First-principles data

* ordered Mo$_{0.5}$W$_{0.5}$F$_5$ (P$\bar{1}$): r²SCAN (remark: doubtful: it includes the strain energy of another functional's geometry) alloy formation enthalpy from the C2/c parent compounds MoF$_5$ and WF$_5$ -38.54 meV/atom